DFT results

Within DFT (r2SCAN), ThB₂ (thorium diboride) (P6/mmm) is found to have a magnetic moment per atom of 0.00 μB/atom.
In₂Ge₂Te₅ (P312) was studied in r²SCAN+rVV10, where its magnetic moment per atom equals 0.00 μB/atom.
Ti₄Ru₃Cu₃ intermetallic (P4/mmm) was studied in DFT (r2SCAN), where its formation energy from the elements equals -0.49 eV per atom.
Within DFT (r2SCAN), iron vanadium sulfide (FeVS₃) (R3c) is found to have a magnetic moment per atom of 0.00 μB/atom.
Within DFT (r2SCAN), FeGaAl intermetallic (Cm) is found to have a B_0 of 120 GPa.
Ti₂PN (Pbcm) was studied in r²SCAN+rVV10, where its volume per atom equals 12.8 Å³/atom.
iron gallium molybdenum oxide (Fe₂GaMoO₆) (R3) was studied in r²SCAN+U, where its mass per unit volume equals 5.89 g/cc.
scandium silver antimonide (ScAg₃Sb₂) (P4mm) was studied in r²SCAN+rVV10, where its volume per atom equals 21.2 Å³/atom.
HfTa₂Sn₃ intermetallic (P2₁2₁2₁) was studied in DFT (r2SCAN), where its mass per unit volume equals 12.00 g/cc, its decomposition energy ΔE_d (compound minus competing phases) equals 110 meV per atom, its atomisation energy per atom equals 5.40 eV per atom and its DOS at E_F equals 0.52 per eV per atom.
Within DFT (r2SCAN), Fe₂Pd₃Pt₃ intermetallic (R3̄m) is found to have a G of 83 GPa and an elastic modulus (E) of 221 GPa.
Within DFT (r2SCAN), zinc indium hafnium nitride (ZnInHfN₃) (P2₁) is found to have a volume per atom of 14.1 Å³/atom.
Within hybrid DFT (HSE06), Cd3TeSe2 (Imm2) is found to have a calculated E_g^dir of 1.35 eV and a calculated band gap with SOC of 1.18 eV.
Co₂V₂O₇ (cobalt pyrovanadate) (C2/c) was studied in r²SCAN+U, where its largest atom-resolved magnetic moment equals 2.53 μB, its magnetization equals 0.00 T and its energy of the lowest non-ferromagnetic order relative to the ferromagnetic state equals -4 meV per magnetic atom.
Within r²SCAN+U, BaCoInO4 (C2/c) is found to have a magnetic moment per atom of 0.00 μB/atom.
copper cobalt fluoride (CuCoF₃) (Pmn2₁) was studied in r²SCAN+U, where its magnetic moment per atom equals 0.00 μB/atom.
Within hybrid DFT (HSE06), yttrium magnesium copper arsenide (YMgCuAs₂) (P3m1) is found to have a calculated band gap of 0.80 eV.
Cu2Sb (Fm-3m) (no spin) was studied in r²SCAN+rVV10, where its mass per unit volume equals 7.70 g/cc, its atomisation energy per atom equals 3.52 eV per atom and its DOS at E_F equals 0.351 per eV per atom. Measurements on Cu2Sb (P4/nmm) find a density of 8.339 g/cm³.
BeB₂C₂ (Pmmn) was studied in r²SCAN+rVV10, where its calculated band gap equals 0.37 eV.
TcSi (P213) was studied in DFT (r2SCAN), where its mass per unit volume equals 7.84 g/cc, its decomposition energy ΔE_d (compound minus competing phases) equals -17 meV per atom, its atomisation energy per atom equals 5.99 eV per atom and its DOS at E_F equals 0.68 per eV per atom. In the lab, TcSi (P213) shows a density of 7.848 g/cm³ (X-ray).
W2FeSn (I4/mmm) was studied in DFT (r2SCAN) (remark: the magnetic order is undecided), where its magnetic moment per atom equals 0.57 μB/atom.
nickel palladium antimonide (Ni₃PdSb₃) (Pbcm) was studied in r²SCAN+rVV10, where its formation energy from the elements equals -0.20 eV per atom.
SnGeO4 (Pbcn) was studied in r²SCAN+rVV10, where its volume per atom equals 10.5 Å³/atom.
Ni2Pd3Cu (P-3m1) was studied in DFT (r2SCAN), where its mass per unit volume equals 10.46 g/cc, its atomisation energy per atom equals 4.24 eV per atom and its DOS at E_F equals 0.669 per eV per atom.
Within r²SCAN+U+rVV10, Y2CoSnO6 (P21/c) is found to have a largest atom-resolved magnetic moment of 2.61 μB, a magnetization of 0.00 T and an energy of the lowest non-ferromagnetic order relative to the ferromagnetic state of -3 meV per magnetic atom.
Mg₂ZrAu intermetallic (Pnma) was studied in DFT (r2SCAN), where its volume per atom equals 20.8 Å³/atom.
Within DFT (r2SCAN), cesium rhenium oxide (CsRe₄O₁₂) (Im3̄m) is found to have a magnetic moment per atom of 0.00 μB/atom.
W₅O₂N₆ (P6₃mc) was studied in hybrid DFT (HSE06), where its calculated E_g^dir equals 0.34 eV, its mass per unit volume equals 11.84 g/cc and its decomposition energy ΔE_d (compound minus competing phases) equals -17 meV per atom.
Sr₂SiS₄ (P2₁) was studied in r²SCANh, where its magnetic moment per atom equals 0.00 μB/atom.
strontium tantalum oxide (SrTa₃O₄) (P2₁/m) was studied in DFT (r2SCAN), where its calculated band gap equals 0.00 eV.
Within DFT (r2SCAN), WMn₄Fe intermetallic (Cmmm) is found to have a G of 65 GPa and an elastic modulus (E) of 165 GPa.
barium zinc molybdenum nitride (BaZn₂MoN₄) (Pmn2₁) was studied in DFT (r2SCAN), where its magnetic moment per atom equals 0.00 μB/atom.
Within DFT (r2SCAN), the (101̄1) face of W₄Tc intermetallic (R3̄m) is found to have a surface energy per unit area of 3.63 J/m².